DFT results

Within BEEF-vdW, tetragonal Au7Mn in I4/mmm (remark: doubtful: it includes the strain energy of another functional's geometry) is found to have a ΔE_f of 0.0 eV atom⁻¹.
monoclinic Sn2HgNa6 in C2/m was studied in MACE-MPA-0 (machine-learned potential) (remark: doubtful: it relaxed to a cell whose proportions differ from the given one's by over 8%), where its ΔE_f equals -0.2 eV atom⁻¹.
Within r2SCAN+rVV10, trigonal Sn2TaS2Se4 in P3m1 is found to have a ΔE_f of -0.6 eV atom⁻¹.
Within r2SCAN+rVV10, orthorhombic Sn2PbSe3 in Immm is found to have a ΔE_f of -0.5 eV atom⁻¹.
Within r2SCAN+SOC, cubic InRh7 in Fm-3m is found to have a ΔE_f of -0.1 eV atom⁻¹.
Within LAK, Sc3Ni2Cd in P4/mmm (remark: doubtful: it includes the strain energy of another functional's geometry) is found to have a ΔE_f of -0.3 eV atom⁻¹.
GeSeTe in P3m1 was studied in optB88-vdW, where its ΔE_f equals -0.1 eV atom⁻¹.
orthorhombic TlF in Cmcm was studied in hybrid DFT (HSE06) (remark: doubtful: it includes the strain energy of another functional's geometry), where its ΔE_f equals -1.7 eV atom⁻¹. In experiments on TlF (Pbcm), the formation enthalpy is -324.7 kJ/mol (298 K).